{"formula": "c-Si", "case": "Zn_{Si}, charge 0, spin 1, about C3v symmetry, nucleus: Si with 3 Si at 2.33 to 2.35 Å and 1 Zn at 2.45 Å, 2.45 Å from the atom with the most spin, mean of 3 alike", "xc": "HSE06", "remark": "the ground state is unsure; sensitive to the k-mesh; the isotropic part lacks core polarization", "Si-29 contact hyperfine constant [MHz]": -39.7, "axial spin-dipolar term b of the ²⁹Si A-tensor (A∥ = a_iso + 2b) [MHz]": -15.6}